Compound & Symmetry & Case & Functional & Remark & Result \\
\hline
Mg7 Nd2 & R$\bar{3}$m, #166 & - & r2SCAN+rVV10 & 4f moments left out & magnetic moment 0.0 μB per atom \\
Be3 O4 Sr1 & P$\bar{6}$2c, #190 & - & r2SCANh, of the electrons alone, at long wavelengths & - & birefringence 0.014; refractive index 1.704 \\
C2 Ta2 Zr1 (0001) & R$\bar{3}$m, #166 & - & DFT (r2SCAN) & - & work function 5.0 eV \\
beta-gallium nitride & - & - & Meep, on r2SCAN with the gap of HSE06 & - & wire-grid extinction ratio at 193 nm 14.5 dB; wire-grid transmittance at 193 nm 31 % \\
alpha-CuV2O6 & P-1 & - & r2SCAN+U+rVV10 & - & shear modulus 50 GPa; Young's modulus 129 GPa \\
S2 Sc2 Se1 & Immm, #71 & - & hybrid DFT (HSE06) & - & computed least direct gap 2.58 eV \\
ThCo2Ni3 & Cmmm & (100) surface & DFT (r2SCAN) & - & work function 3.8 eV \\
Bi2 Cs2 Pd1 & Cmcm, #63 & - & hybrid DFT (HSE06) & - & computed least direct gap 1.29 eV; density 6.19 g/cm³; energy above competing phases -59 meV/atom \\
Re1 Ti2 & P$\bar{3}$m1, #164 & - & DFT (r2SCAN) & - & magnetic moment 0.0 μB per atom \\
fingerite (Cu$_{11}$V$_6$O$_{26}$) & - & gap: HSE06, wavelength: 589, thickness: 500 & r2SCAN+U with independent particles and HSE06's gap, at 589 nm & - & refractive index at 589 nm, if that lies below the direct gap 2.28; birefringence at 589 nm, if that lies below the direct gap 0.148 \\
Ho1 Ir1 Si3 & I4mm, #107 & - & DFT (r2SCAN) & 4f levels left out & computed band gap 0.0 eV \\
B1 Cu1 Hg2 S4 & I$\bar{4}$, #82 & - & ensemble Monte Carlo (on r2SCAN's valleys corrected by HSE06) & - & drift velocity of electrons at 100 kV/cm and 600 K 0.84 10⁷ cm/s \\
Ge1 Se1 Sn4 Te4 & R3m, #160 & - & r2SCAN+rVV10 & - & largest acousto-optic figure of merit for longitudinal sound 46465.5 10⁻¹⁵ s³/kg; largest Brillouin figure n⁷p²/ρv 1.99834e+06 10⁻⁹ m² s/kg; change of the mean refractive index with pressure 592.00 10⁻³ per GPa \\
Mg4Nb2O9 & P-3c1 & - & harmonic phonons in HSE06 (as a correction to r2SCAN's) & - & mean phonon frequency by HSE06 392.4 cm⁻¹; zero-point energy by HSE06 73.0 meV per atom; lowest phonon among the waves that double the cell (negative if imaginary) by HSE06 47 cm⁻¹; highest phonon by HSE06 825 cm⁻¹ \\
Ag2 Ge1 Te4 Tl2 & Fmm2, #42 & - & r2SCAN+rVV10, harmonic & - & lowest phonon among the waves that double the cell (negative if imaginary) by r2SCAN 4 cm⁻¹; highest phonon at Γ without the LO shift by r2SCAN 220 cm⁻¹; lowest optical phonon at Γ (negative if imaginary) by r2SCAN 15 cm⁻¹; mean phonon frequency by r2SCAN 85 cm⁻¹; zero-point energy by r2SCAN 15.7 meV per atom; ratio of the lowest phonon gap's upper edge to its lower (1 if there is no gap) by r2SCAN 1.3 \\
Br2 Ge1 Sr3 & Immm, #71 & - & phonons at Γ and the response to a field (r2SCAN) & - & static permittivity, as AMSET was given it 18.6; polar phonon's effective energy 17 meV \\
ZnAl2Te4 & I-4 & - & ensemble Monte Carlo (on r2SCAN's valleys corrected by HSE06) & - & drift velocity of electrons at 100 kV/cm 0.68 10⁷ cm/s \\
Ge1 Na1 Sb1 Te3 (10$\bar{1}$3) & P3m1, #156 & - & DFT (r2SCAN) & - & surface energy 0.2 J/m² \\
Ag1 Bi2 Cl1 Se3 & P2$_1$/m, #11 & - & r2SCAN+rVV10 & - & shear modulus 19 GPa; Young's modulus 50 GPa \\
Al5 Sb3 Te3 & Cm, #8 & - & hybrid DFT (HSE06) & - & computed band gap 1.2 eV \\
Cr8 O21 & P$\bar{1}$, #2 & - & DFT (r2SCAN) & - & magnetic moment 0.0 μB per atom \\
Al1 Hf1 Mo1 & Cmcm, #63 & - & DFT (r2SCAN) & - & volume 18 Å³ per atom \\
CaBe2Ge2-type SrPd$_2$Sb$_2$ & - & - & DFT (r2SCAN) & - & volume 23 Å³ per atom \\
Sb1 Sc1 Te3 & R3m, #160 & - & HSE06, on the structure from r2SCAN+rVV10 & - & electronic permittivity in HSE06 16.35 \\
zirconium nickel tin half-Heusler & - & - & DFT (r2SCAN) & - & formation energy -0.8 eV per atom \\
Ag1 O2 Sc1 & P6$_3$/mmc, #194 & temperature: 300, bands: hse06, carriers: holes, doping: 19 & strained cells' stresses (r2SCAN) & - & longitudinal modulus, as AMSET was given it 189 GPa \\
Al1 Pt1 Th1 & P$\bar{6}$2m, #189 & - & isotropic Eliashberg theory in r2SCAN & - & superconducting temperature by isotropic Eliashberg theory in r2SCAN 0.0 K \\
Na6 O4 Zn1 & P6$_3$mc, #186 & - & hybrid DFT (HSE06) & - & computed band gap 3.1 eV \\
S2 Te1 Tl6 & P31m, #157 & - & DFT (r2SCAN) & - & electronic permittivity by r2SCAN 13.37 \\
Bi1 S6 Y3 & P2$_1$/m, #11 & - & DFT (r2SCAN) & - & density 4.94 g/cm³; energy above competing phases 26 meV/atom; cohesive energy 5.12 eV/atom \\
Pt4Au5 & I4/mmm & - & vdW-DF-cx & - & density 20.07 g/cm³; energy above competing phases 17 meV/atom; states at Fermi level 0.97 per eV per atom \\
Mn3 Ru13 & Amm2, #38 & - & DFT (r2SCAN) & - & formation energy 0.1 eV per atom \\